Computed values

When a (100) slab of RuSrPF (space group P4/nmm) (10.0 Å film) is calculated with HISS (remark: doubtful: it includes the strain energy of another functional's geometry), the surface energy per unit area is 1.32 J m⁻².
When a (100) slab of GaS (space group Pnnm) (10.4 Å film) is calculated with PET-MAD-S 1.6 (machine-learned potential), the surface energy per unit area is 0.16 J m⁻².
We ran LDA (VWN) on a (100) slab of InCuNi2 (space group I4/mmm) (7.7 Å film) (remark: doubtful: it includes the strain energy of another functional's geometry) and found that its surface energy per unit area is 1.92 J m⁻².
We ran r2SCAN on a (100) slab of perovskite HfSrS3 (space group Pnma) (14.1 Å film) and found that its surface energy per unit area is 0.65 J m⁻².
When a (101) slab of Sn2Ni4Sr (space group I4/mcm) (8.2 Å film) is calculated with PBEsol, the surface energy per unit area is 1.32 J m⁻².
When a (10-11) slab of Cu3Pd3Pt (space group R-3) (11.0 Å film) is calculated with HSE06 (remark: doubtful: it includes the strain energy of another functional's geometry), the surface energy per unit area is 1.68 J m⁻².
We ran MACE-MPA-0 (machine-learned potential) on the (110) surface of ScNiAl4 (space group P21/m) (7.6 Å film) and found that its surface energy per unit area is 1.53 J m⁻².
We ran PBEsol on a (010) slab of MoWGe4 (space group Cmmm) (8.2 Å film) and found that its surface energy per unit area is 1.73 J m⁻².
When a (110) slab of Heusler GaMnCo2 (space group Fm-3m) (6.0 Å film) is calculated with PET-OMat-S (machine-learned potential), the surface energy per unit area is 2.13 J m⁻².
When a (100) slab of AgLaMgSi2 (space group I-4m2) (8.5 Å film) is calculated with PBEsol, the surface energy per unit area is 1.34 J m⁻².
When a (100) slab of Cu5Ge (space group Cmmm) (3.6 Å film) is calculated with PET-MAD-S 1.6 (machine-learned potential), the surface energy per unit area is 1.49 J m⁻².
When a (101) slab of V5Si3 (space group I4/mcm) (4.2 Å film) is calculated with r2SCAN, the surface energy per unit area is 2.42 J m⁻².
We ran GAM on a (100) slab of Cu3Pt (space group I4/mmm) (9.3 Å film) (remark: doubtful: it includes the strain energy of another functional's geometry) and found that its surface energy per unit area is 1.51 J m⁻².
When a (001) slab of CuPt (space group I4_1/amd) (9.5 Å film) is calculated with MEAM (force field), the surface energy per unit area is 2.01 J m⁻².
When the (110) surface of Mg2Au3Bi (space group P4/mmm) (7.1 Å film) is calculated with r²SCAN+SOC (remark: doubtful: it includes the strain energy of another functional's geometry), the surface energy per unit area is 0.66 J m⁻².
When a (11-20) slab of Ga4InP5 (space group R3m) (3.9 Å film) is calculated with r2SCAN (remark: doubtful: it includes the strain energy of another functional's geometry), the surface energy per unit area is 0.65 J m⁻².